Q: What does PBEsol give for RaCaScPO6 (F-43m) (on the lattice of RaCaScSbO6) (remark: doubtful)?
A: The directionally averaged hole effective mass (harmonic mean) is 1.521 m_0.